Calculated properties

At the r²SCAN level, an O atom (bonded to 1 In, 1 Ga and 2 Zn; to 1 In, 1 Ga and 1 Zn without the defect; 3.96 Å from the defect) at an O vacancy holding two H (charge +2; as one H on metal and a hydroxyl; the missing O was bonded to 2 In and 2 Zn; nearest metals In at 2.0 Å, Zn at 2.5 Å, In at 2.8 Å, Zn at 3.1 Å and Zn at 3.5 Å) in amorphous In-Ga-Zn oxide (In:Ga:Zn = 1:1:2) (remark: such values missed their lab check; a learned potential made the glass) shows a quadrupole coupling C_Q of ¹⁷O of -2.74 MHz and a field-gradient asymmetry η of 0.51.

At the rev-vdW-DF2 on r²SCAN+rVV10 geometries level, the reaction Si-CH3 + H2 → Si-H + CH4 of one molecule with one Si-CH3 bond in carbon-doped oxide (SiCOH) with one CH3 per Si (amorphous Si₂₂C₂₂O₃₃H₆₆ model) (via the lowest-energy TS located among the bonds studied) (remark: barely checked against measurements; the glass is a bond-switching model; probably about 0.2 eV too low, to judge by coupled cluster on molecules) shows an activation barrier (from the molecule's lowest state beside the bond) of 2.83 eV.

According to r²SCAN+rVV10//rev-vdW-DF2, the surface reaction Al(C₂H₅)₃I* + TiI₃* → Al(C₂H₅)₂I* + Ti(C₂H₅)I₃* on the Al-terminated γ-TiAl(110) surface (remark: the same calculation in rev-vdW-DF2 missed its lab check; the energy of spin polarization is rev-vdW-DF2's; the program warned about an electronic state; only an estimate, as no saddle converged; the slab's lower magnetic state isn't used) has an activation barrier from the separately adsorbed reactants of 0.30 eV.

According to B3LYP-D4/C-PCM, the third TS in the Hf-O bond-breaking reaction between H₂PO₄⁻(aq) and the HfO₂ model cluster Hf(OH)₃-OHf(OH)₃ (3 further explicit waters, etchant at 1 mol/L, a path on which the metal first binds the new group; at this point: 2 H transfers) has a Hf-O distance (bond to the leaving group) of 2.122 Å and a magnitude of the imaginary frequency of 600 cm-1.

According to transition-state theory on rev-vdW-DF2//r²SCAN+rVV10 (no better than guessing on published processes), the initial uptake of MoCl5 after the inhibitor aniline (100 Pa; a layer with a one-molecule gap in each cell wherever it stays) on bare C54-TiSi₂(001) surface relative to amorphous SiO₂ (OH density 4.1 nm⁻²) (precursor partial pressure 10 Pa) (remark: this method missed its lab check on sticking probabilities; first steps on ideal surfaces, not a film's selectivity; one patch of a glass that a learned potential made; the slab has a lower form; this approach missed its lab check on selectivity; uptake on SiO2 may be too low; uptake on TiSi2(001) is rough) has a log10 of the uptake rate on TiSi2(001) over that on SiO2 (250 °C) of 2.0.

At the r²SCAN level, gadolinium–germanium co-doped tetragonal ZrO₂ (P42/nmc), on 12.5% and 6.25% of cation sites respectively, with 3.12% of O sites vacant as compensation (fully relaxed, single Zr₂₆Gd₄Ge₂O₆₂ SQS) (remark: the same calculation in r2SCAN+rVV10 missed its lab check; the polar phase is strongly distorted) shows an energy relative to the polar Pca21 phase of -45.8 meV per formula unit.

At the transition-state theory on optB88-vdW//r²SCAN+rVV10 level, the reaction O-H* + Mo(NtBu)2(NMe2)2 → O-Mo(NtBu)2(NMe2)* + HNMe2 (Mo(NtBu)2(NMe2)2 = bis(tert-butylimido)bis(dimethylamido)molybdenum) at a full inhibitor layer of butylphosphonic acid (bound by BuPO3H2 + OH* → PC4H10O3* + H2O; 5.4 per nm²), less one molecule per cell, on amorphous Al₂O₃ with 7.2 OH per 100 Å² of surface (1.11 nm² surface unit cell, gas-phase pressure of 10 Pa) (remark: not checked against measurements; crowded by its periodic images; from a constrained structure, not a true saddle; one patch of a glass that a learned potential made; the final products' energy is unknown; the reference layer relaxed to a lower form; the slab has a lower form; with estimated vibrations) shows a log10 of the net rate per site in s⁻¹, ignoring competing reactions (150 °C) of -98.4, a log10 of the net rate per site in s⁻¹, ignoring competing reactions (250 °C) of -80.7 and a log10 of the net rate per site in s⁻¹, ignoring competing reactions (350 °C) of -68.7.

According to transition-state theory on r²SCAN+rVV10, the reaction pyrrole → C4H4N* + H* (by C-H scission, on the surface's metal atoms) on bare (100) face of TiN (1.16 nm² surface unit cell, gas-phase pressure of 10 Pa) (remark: this method missed its lab check on sticking probabilities; assumes that the H is carried off; with estimated vibrations) has a log10 of the net rate per site in s⁻¹, ignoring competing reactions (150 °C) of -8.1, a log10 of the net rate per site in s⁻¹, ignoring competing reactions (250 °C) of -6.4, a log10 of the net rate per site in s⁻¹, ignoring competing reactions (350 °C) of -5.2 and a log10 of the net rate per site in s⁻¹, ignoring competing reactions (450 °C) of -4.4.